GaIr₄Sc₅ (No. 65), (061) surface plane by r2SCAN => electron work function 3.72 eV
AlY₃O₆ (No. 148), (10-11) surface plane by r2SCAN => surface energy γ 1.40 J/m^2
Sn₃GaCuMgAs₆ (No. 156) by r2SCAN+rVV10 => calculated density 5.95 g/cm³, cohesive energy (E_coh) 3.23 eV/atom, N(E_F) 0.315 per eV per atom
ZnPd₅I (No. 123) by PBEsol => net spin moment 0.00 μ_B/atom
Zr₂ScAs (No. 86) by r2SCAN => maximum on-site magnetic moment 0.23 μB, saturation magnetization 0.00 T, unsigned degree of spin polarisation at E_F 0.00 %, E(lowest non-FM order) − E(FM) -6 meV per magnetic atom
AlRuReSi₂ (No. 107) by PBEsol => calculated density 9.40 g/cm³, energy above the convex hull of competing phases -11 meV/atom, N(E_F) 0.13 per eV per atom
AlMg₂LiTe₄ (No. 121) by an optimally tuned hybrid (PBE-based) => SR exact-exchange weight from optimal tuning 42.4 %, spread of the WF selected for tuning 3.06 Å²
LiHoTe2 (Fd-3m) by r2SCAN+rVV10 => heat of formation -1.52 eV/atom
MgLi₆Na₆O₇ (No. 148) by HSE06 => calculated energy gap 3.98 eV
Cs₂GeTeSe₂ (No. 12) by HSE06 => net spin moment 0.00 μ_B/atom
Ru₄WSc₃ (No. 123), (100) surface plane by r2SCAN => electron work function 3.07 eV
V₄AlSiO₈ (No. 216) by r2SCAN => volume 9.9 Å3/atom